Simulation summary

When Ta at the Hf position next to La at the Hf position (TaHf–LaHf) in ordered Hf₀.₅Zr₀.₅O₂ in Pc (polar orthorhombic phase, Hf and Zr in alternate (001) planes, charge +1, spin 1/2, about C1 symmetry, nucleus: Zr with 7 O at 2.03 to 2.29 Å, 4.03 Å from the atom with the most spin) is calculated with HSE06 (remark: a lower, rearranged state exists), the quadrupole interaction constant eQV_zz/h for zirconium-91 is 24.3 MHz, the quadrupolar asymmetry parameter η_Q is 0.50, the Voronoi spin population of the atom is 0.008 electrons, the net s-electron spin within the atom's projector augmented-wave sphere is 0.002 electrons, the spin-up minus spin-down p occupation in the atom's PAW sphere is 0.003 electrons and the integrated d spin density inside the atomic PAW sphere is 0.002 electrons.